First-principles data

(001) face of silicon (2×1 structure, rest of the surface covered with H), band of the Si-Si stretch of SiH3 bonded to Si (mixed with the motion of the slab's own bonds; one mode per cell) at the reacting site after the step SiH3Cl(g) → SiH3* + Cl* (at the two atoms of one dimer (bare Si and bare Si)), 2.4 nm² cell by GGA-PBEsol (remark: the product may have lower forms) -> mean internuclear distance r of the bonds taking part in the stretch 2.338 angstrom
MoCo2B4 [Immm], averaged over orientations, single crystal with fully diffuse surfaces by r²SCAN + spin-orbit coupling + a Boltzmann size-effect model (remark: not checked against measurements; its bulk resistivity comes from a calculation that missed its lab check) -> resistivity at 295 K for a film thickness of 5 nm 27.2 micro-ohm cm, resistivity at 295 K for a film thickness of 10 nm 19.9 micro-ohm cm, resistivity at 295 K for a film thickness of 20 nm 15.8 micro-ohm cm, resistivity at 295 K for a film thickness of 50 nm 13.3 micro-ohm cm
Si₀.₅Ge₀.₅(100)-2×1 with one H saturating the dangling bond of each dimer atom, etch step (*Si)2(*SiH)Ge(OH) + H2O(g) + H2O(g) → (*Si)2Ge(OH)2 + *SiH2 + H2O(g) (H2O breaking the Ge-Si dimer bond, with a second H2O as the proton's relay), at the Ge that starts bonded to O at 1.81, Si at 2.40, Si at 2.41 and Si at 2.46 Å, whose 2.46 Å bond breaks, 1.22 nm² cell by HSE06-D3(BJ)//r²SCAN+rVV10 with a ωB97M-V cluster correction (remark: r2SCAN+rVV10 missed its lab check on barriers; a lower path may exist; one random arrangement of the alloy; the saddle may be that of another motion) -> activation barrier relative to the adsorbed reactants 1.63 eV, relative TS energy (separated reactants = 0) 0.72 eV, reverse activation energy relative to the adsorbed products 1.39 eV
the aqueous cleavage of the Si-N bond of Si(NH2)2-NH in the ring Si(NH2)2NH(SiH2NH)3 (a cluster model of silicon nitride) by acid hydrolysis with H3O⁺, 3 further explicit waters, etchant at 1 mol/L, an alternative to the lowest path found, associative path by r²SCAN-D4/SMD//B3LYP-D4 (remark: this method missed its lab check; ωB97M-V's Si-N barriers are far below those from measured etch rates) -> Gibbs free energy barrier at 25 °C (largest rise from the reactants or any preceding minimum) 58.0 kJ/mol
Pca2₁ ZrO₂ with Y on 9.38% and V on 9.38% of the cation sites, stress-free, one quasi-random Zr26Y3V3O64 cell, lowest unconstrained path found for polarization reversal in 32 formula units by r²SCAN+rVV10 (remark: not checked against measurements; the polar phase is strongly distorted; the path passes a structure below both polar states) -> barrier height for polarization switching 12.5 meV per formula unit
reaction Ni(tmeda)* → Ni* + tmeda* on Al-terminated Ni2Al3(10-11), tmeda: tetramethylethylenediamine by harmonic transition-state theory on optB88-vdW//rev-vdW-DF2 (remark: the same calculation in rev-vdW-DF2 missed its lab check on barriers; the surface itself rearranges) -> log10 k_fwd (s⁻¹) at 200 °C -1.8, log10 k_fwd (s⁻¹) at 300 °C 0.7, log10 k_fwd (s⁻¹) at 400 °C 2.5, log10 of the reverse rate constant in s⁻¹ at 300 °C, per site at unit coverages 3.3
aqueous reduction reaction [Sn(C₆H₅O₇)(OH)₃]²⁻ + 2 H⁺ + 2 e⁻ ⟶ [Sn(C₆H₄O₇)(H₂O)]²⁻ + 2 H₂O, ligand, in any protonation state: citrate by PBE0-D3(BJ)/SMD//B3LYP-D4 with no outer waters (remark: the same calculation in ωB97M-V/SMD missed its lab check; the method's mean absolute error on like measurements is 0.38 V) -> standard reduction potential on the SHE scale 0.17 V
amorphous form of In₂O₃, In atom (bonded to 6 O at 2.10 to 2.49 Å), defect-free, quenched sample 5 by LAK on r²SCAN geometries (remark: such values missed their lab check, which had only other elements; a learned potential made the glass) -> ¹¹⁵In NQCC (C_Q) -178 MHz
BF3 adsorbed on fluorinated β-Ga2O3(010), with 2.9 terminal F and 8.7 bridging F per nm², coverage 0.73 per nm², intact by ωB97M-V//r²SCAN+rVV10 (remark: not checked against measurements; the surface is metastable, as it has a lower form) -> E_ads (negative for stable adsorption) -1.16 eV
amorphous Zr₂Al₂O₇ network, reaction Al-O + H2 → Al-H + H-O of one molecule with one Al-O bond, at one 1.81 Å bond picked for a low transition state, with the attacked Al bonded to 5 O, and the leaving O to 1 Al and 2 Zr at angles of 101° and 125° to the bond by r²SCAN+rVV10 (remark: not checked against measurements; a learned potential made the glass; the search is unsure in glasses with a metal) -> relative energy ΔE of the reactant complex (free gas + empty glass = 0) 0.58 eV
SiO2 on Si(001) (model 2), Si dangling bond (backed by three Si, a model of the Pb1 centre) with added H near the interface, 1.1 Å into the Si from interface 2 by HSE06 hybrid DFT (remark: one site in one model; shallow levels aren't counted; a lower structure may be missing) -> charge state stable for all Fermi levels in the Si band gap 0.00 e
amorphous In-Ga-Zn oxide (In:Ga:Zn = 10:1:1), In atom (bonded to 5 O; to 6 O without the defect; 2.24 Å from the defect) at an O vacancy with one H 2.7 Å away (charge -1; as H on metal; the missing O was bonded to 3 In; the metals nearest to the vacant site are Ga at 1.6 Å, In at 2.1 Å, In at 2.1 Å, In at 2.2 Å and In at 3.9 Å) by LAK on r²SCAN geometries (remark: such values missed their lab check, which had only other elements; a learned potential made the glass; it may ionize in a larger cell; metals trap two of the electrons, and in HSE06 such forms are almost never as stable as charge +1) -> ¹¹⁵In NQCC (C_Q) -253 MHz
rutile SnO₂ [P4₂/mnm], cobalt substitutional on tin, charge +1, spin 1, about C2v symmetry, nucleus: O with 1 Co at 1.81 Å and 2 Sn at 2.13 Å, 1.81 Å from the atom with the most spin by HSE06 hybrid DFT (remark: the ground state is unsure) -> smallest-magnitude principal value of the ¹⁷O hyperfine tensor 3.21 MHz, ¹⁷O principal hyperfine coupling constant (middle by magnitude) 16.5 MHz, principal component of A(¹⁷O) with the largest absolute value -20.1 MHz, core contribution to the ¹⁷O Fermi contact term 2.14 MHz
MgO [Fm-3m], B on Mg's site next to Sc on Mg's site, charge -1, spin 1/2, about Cs symmetry, nucleus: Mg with 6 O at 2.01 to 2.40 Å and 1 B at 2.33 Å, 2.33 Å from the atom with the most spin, mean of 2 alike by HSE06 hybrid DFT (remark: the isotropic part lacks core polarization) -> A_iso(²⁵Mg) -5.69 MHz, axial component b of the ²⁵Mg hyperfine tensor (A∥ = A_iso + 2b) -0.67 MHz
InAl₃P₄ [P-43m], antimony substitutional on indium, an ordered alloy by HSE06 hybrid DFT -> highest stable charge state 2 e
reaction TaCp(NH)* → Ta(NH)* + (Cp)* on N-terminated ε-TaN(10-11) by r²SCAN+rVV10//rev-vdW-DF2 (remark: this method puts whole depositions too far uphill) -> ΔEr (each adsorbed species calculated separately) 0.78 eV
fluorinated α-Al₂O₃(0001) (15.3 bridging F/nm²) after adsorption of 2.9 HF/nm², removal of one surface atom as H2O(g), 1.37 nm² cell by rev-vdW-DF2//r²SCAN+rVV10 (remark: not checked against measurements; a rebuilt layer, which a real surface needn't reach; an upper bound) -> E_rem, lowest value among the sites found, any ligands sourced from the surface 1.04 eV
interstitial O near the interface of Al2O3 on GaN(0001), 3.8 Å into the amorphous Al2O3 from interface 1, the Ga face, (0001), of GaN against Al2O3, bonded to 2 Al + 1 Ga at charge 0, bonded to 2 Al + 1 Ga at charge -2 by HSE06 hybrid DFT (remark: one site in one model; includes a wider rearrangement of the stack; the defect moves or rebonds away from this site; this method missed its lab check; includes rebonding) -> ΔQ (0/-2) 12.0 amu^½ Å
Ru(0001)/w-AlN(0001)/Ru(0001) junction in short circuit, 8 cation planes thick, hcp Ru strained to fit the film, abrupt single-domain model, with 2/3 N added for each outermost cation at its top interface, polarized toward the top interface by PBEsol on r²SCAN+rVV10 geometries (remark: the same calculation in HSE06 missed its lab check) -> electron Schottky barrier height with polarization pointing away from the interface 2.58 eV, electron SBH at the interface on the head side of the polarization vector 2.54 eV, depth of the valence-band maximum below the electrode Fermi level (P away from the interface) 1.64 eV, Schottky barrier for holes ΦBp (P toward the contact) 1.68 eV
BH₃* → BH₂* + H* on Mo(321) precovered with 7.2 Br/nm², 1.11 nm² cell by rev-vdW-DF2 (remark: this method missed its lab check on clean surfaces' barriers; any barrier to entering the layer is left out) -> transition-state energy referenced to the vapor-phase reactant -2.38 eV
InAlP₂ [P-4m2], iridium substitutional on indium by DD-RSH-CAM -> d_min(Ir–P), q = -1 2.29 angstrom, Δr(Ir) from the lattice site, q = -1 0.02 angstrom, d_min(Ir–P), q = -2 2.33 angstrom, Δr(Ir) from the lattice site, q = -2 0.03 angstrom
wurtzite AlN, scandium substitutional on aluminum paired with a nitrogen vacancy, charge -1, spin 1, about Cs symmetry, nucleus: Al with 4 N at 1.89 to 1.90 Å, 4.84 Å from the atom with the most spin by DD-PBE0 on HSE06 geometries -> e²qQ/h of ²⁷Al 1.75 MHz, spin-up minus spin-down electron count in the atom's Voronoi cell 0.009 electrons
gas-phase protolysis Sc(acac)3 + HI → Sc(acac)2I + Hacac, Hacac: acetylacetone (enol), acac: acetylacetonate by PW6B95-D3(BJ)//ωB97X-D3(BJ) (remark: the same calculation in ωB97M-V missed its lab check on activation energies) -> relative enthalpy ΔH of the singlet TS in step 2 of 2 at 298 K (separated reactants as zero) -2.4 kJ/mol
amorphous SiO_x network with stoichiometry x = 1.5 (represented by Si₄₄O₆₆), reaction Si-O + HCl → Si-Cl + H-O of one molecule with one Si-O bond, at one 1.66 Å bond picked for a low transition state, with the attacked Si bonded to 2 O and 2 Si, and the leaving O to 2 Si at an angle of 145° to the bond, in the product by r²SCAN+rVV10 (remark: the glass is a bond-switching model) -> q_Bader(attacked Si) 1.43 e, partial charge (Bader) on the leaving O -1.47 e, Bader charge of the molecule-derived Cl -0.74 e, Bader charge of the transferred hydrogen 0.66 e
indium substituting for aluminum near the interface of amorphous Al₂O₃ on amorphous InGaZnO₄, 1.4 Å into the amorphous Al2O3 from interface 2, at a site bonded to 4 O by HSE06 hybrid DFT (remark: one site in one model) -> total spin magnetic moment (q = 0) 0.00 μB, shortest interatomic distance from the In atom to a bonded neighbour, O, charge state 0 2.002 angstrom, intrinsic atomic orbital charge, In atom, q = 0 1.26 e
product complex for the gas-phase ligand-exchange reaction MoH(O)₂I + SiH₄ → MoH₂(O)₂ + SiH₃I, singlet by ωB97X-D3(BJ) -> molybdenum–iodine distance for the bond that the reaction cleaves 2.85 angstrom, MBO(Mo–I) for the bond broken during the reaction 0.57, silicon–hydrogen distance for the bond that the reaction cleaves 2.74 angstrom, MBO(Si–H) for the bond broken during the reaction 0.02, Mo-H bond distance (bond that forms during the reaction) 1.71 angstrom, Mayer bond order of the new Mo–H bond made by the reaction 0.89
reaction 5 TiCl4(g) + 3 SiCl4(g) + 16 H2(g) → Ti5Si3(s) + 32 HCl(g) by optB88-vdW//rev-vdW-DF2 (remark: this method missed its lab check, putting depositions too far uphill) -> electronic reaction energy ΔEr 28.80 eV, ΔG_rxn (200 °C, each gas at 1 bar) 22.99 eV, ΔG_rxn (300 °C, each gas at 1 bar) 21.75 eV, ΔG_rxn (400 °C, each gas at 1 bar) 20.54 eV
hydroxylated (101) surface of α-cristobalite SiO₂, 4.9 OH nm⁻², all single silanols, reaction O-GeH3* + O3 → O-GeH2(OOOH)* (oxidant's insertion; following O-H* + Ge2H6 → O-GeH3* + GeH4; the grafted Ge is bonded to one O of the surface; GeH3 = germyl), 1.63 nm² cell by rev-vdW-DF2//r²SCAN+rVV10 (remark: not checked against measurements; one determinant describes ozone poorly) -> activation barrier relative to the adsorbed state 0.11 eV, saddle-point energy relative to the separated reactants -0.18 eV, Ea,rev 2.56 eV, overall energy barrier (largest rise from any state to a later one) 0.11 eV
2H-WS2 [P63/mmc], Cl on S's site next to Mo on W's site, 2H polytype, at the measured lattice, charge +1, atom: S with 2 W at 2.39 Å and 1 Mo at 2.40 Å, 2.4 Å from the defect by PBEsol ΔSCF on r²SCAN geometries (remark: such values missed their lab check, which had only other elements) -> S 2p XPS chemical shift relative to the defect-free host 0.45 eV
bare Rh(111), surface Rh atom (bonded to 9 Rh, and to Mo of the adsorbate; level with the adsorbate-free surface's top heavy atom) beside the adsorbed product of the step MoOCl4 → MoOCl3* + Cl*, coverage 1.01 per nm² by r²SCAN on r²SCAN+rVV10 geometries (remark: the product may have lower forms) -> Bader atomic charge q(Rh) in the electronic ground state -0.15 e, Bader atomic charge q(Rh) in the core-hole final state, hole charge counted -0.25 e
melt-quenched amorphous InGaZnO₄ (quench rate 3 K/ps), Zn atom (bonded to 4 O; 2.72 Å from the defect) at an O vacancy with one H 3.7 Å away (charge -1; as H on metal; the missing O was bonded to 1 In, 1 Ga and 2 Zn; the metals nearest to the vacant site are Ga at 1.2 Å, Ga at 1.7 Å, Ga at 2.8 Å, Zn at 3.0 Å and In at 3.3 Å) by HSE06 on r²SCAN geometries (remark: such values missed their lab check; a learned potential made the glass; it may ionize in a larger cell; metals trap two of the electrons, and in HSE06 such forms are almost never as stable as charge +1; the sign means little, as η is near 1) -> QCC C_Q for Zn-67 20.1 MHz
orthorhombic Sb₂Se₃, tungsten interstitial defect by DD-RSH-CAM -> d_min(W–Se), q = +6 2.29 angstrom, d_min(W–Se), q = +5 2.28 angstrom, d_min(W–Se), q = +4 2.38 angstrom, d_min(W–Se), q = +3 2.55 angstrom, d_min(W–Se), q = -1 2.45 angstrom, d_min(W–Se), q = -2 2.53 angstrom